Simulation summary

crystal	theory	level above the valence edge [eV]	log10 of the hole capture coefficient [cm³/s]	DLTS peak temperature [K]	radiative electron capture coefficient [10⁻¹³ cm³/s]
carbon defect in GaN	VASP (PBE)	0.4524	-5.49	198	1.56